GaAl₅P₆ (space group P3m1, no. 156), on the lattice of GaAl5As6; r2SCAN (remark: doubtful); me* 0.36 m_e
Pb₂HfZrO₆ (space group P4/mmm, no. 123); PBEsol (remark: doubtful); me* 0.26 m_e